Simulation summary

Q: What does GW (G0W0 from r2SCAN) give for GaCdSbSe in #160?
A: The calculated band gap E_g is 1.01 eV.

Task: estimate the r2SCAN+D3(BJ) result for Mo3S2Se4 in #8.
Answer: calculated band gap E_g 0.95 eV

Q: What does HSE06 give for CuBa2P2 in #36 (+3% shear deformation between [100] and [001])?
A: The calculated band gap E_g is 0.00 eV.

Task: estimate the HSE06 result for Cd2Pb8SeS5Te4 in #8.
Answer: calculated band gap E_g 0.96 eV

Task: estimate the rMS-RPBEl result for V4CrCo3 in P4/mmm.
Answer: calculated band gap E_g 0.00 eV

Q: What does WC give for Ba2CdSe2F2 in P-4m2?
A: The calculated band gap E_g is 1.85 eV.

Q: What does HSE06 give for Sr2OPo in #129?
A: The calculated band gap E_g is 2.64 eV.

Task: estimate the HSE06 result for Au2YAl in #225.
Answer: calculated band gap E_g 0.00 eV

Q: What does B3PW91 give for C6Br6 in P21/c?
A: The calculated band gap E_g is 3.98 eV.

Q: What does HSE06 give for AlGaSTeSe in #1?
A: The calculated band gap E_g is 2.85 eV.

Task: estimate the r2SCAN result for GeCu2O4 in #15 ((110)-plane biaxial strain: -1.5%).
Answer: calculated band gap E_g 0.86 eV

Q: What does HLE16 give for Hf4ZrS6Se4 in P3m1 (at 0.5 GPa)?
A: The calculated band gap E_g is 0.90 eV.

Task: estimate the HSE06 result for TiLiNa2Cl6 in #164.
Answer: calculated band gap E_g 2.63 eV

Q: What does HSE06+D3 give for MoF6 in #229 (pressurized to 6 GPa)?
A: The calculated band gap E_g is 6.16 eV.

Task: estimate the DD-r2SCANH result for Al3B3N3SbP2 in #157.
Answer: calculated band gap E_g 1.46 eV

Task: estimate the evGW0@r2SCAN result for SnSeTe in #24.
Answer: calculated band gap E_g 2.27 eV

Q: What does HSE06 give for VHf2TiO8 in #21 ((100)-plane biaxial strain: +2%) (remark: doubtful)?
A: The calculated band gap E_g is 1.91 eV.

Task: estimate the HSE06 result for Bi3SbTe6 in R-3m (at 6 GPa).
Answer: calculated band gap E_g 0.41 eV

Task: estimate the HSEsol result for CsCl-type GaRu ((001)-plane biaxial strain: +1.5%, cell clamped out of plane).
Answer: calculated band gap E_g 0.00 eV

Q: What does PBEsol+DMFT give for CoFeSr6C8 in #2 (at the lattice parameters of Ba6FeCoC8)?
A: The calculated band gap E_g is 0.00 eV.

Task: estimate the GW (G0W0 from r2SCAN) result for Ba2SrWS6 in C2/m.
Answer: calculated band gap E_g 1.27 eV

Task: estimate the HSEsol result for Zn3Ti2Hf in #123.
Answer: calculated band gap E_g 0.00 eV

Q: What does r2SCAN give for MoSiGe in P3212 (+1.5% biaxial strain in the (11-20) plane) (remark: doubtful: the gap is so narrow that the bands may be crossed or inverted)?
A: The calculated band gap E_g is 0.12 eV.

Q: What does HSE06 give for Nb2MoCu in P4/mmm?
A: The calculated band gap E_g is 0.00 eV.